chalcopyrite MgGeAs2; r2SCAN+rVV10; net moment 0.00 μB/atom
Ba2Nb2O7 (No. 63); r2SCAN; net moment 0.00 μB/atom
L12 ZrIr3; r2SCAN; net moment 0.00 μB/atom
Ag2I3Br (P21/m); r2SCAN+rVV10; net moment 0.00 μB/atom